1. WOCl₃ adsorbed on the silicon-terminated (112) face of tetragonal WSi₂ already carrying 14.5 silicon adatoms per square nanometer, surface cell area 1.24 nm²: rev-vdW-DF2 (remark: the surface itself rearranges; the layer rearranges into a lower form than its reference; the search may have missed a lower arrangement of the layer) smallest bond length between W of the adsorbate and Si of the surface 2.48 Å, smallest bond length between Cl of the adsorbate and Si of the surface 2.31 Å, smallest bond length between O of the adsorbate and Si of the surface 1.69 Å, d_max(W-Cl) within the adsorbate 2.56 Å, W-O bond length of the adsorbed species 1.90 Å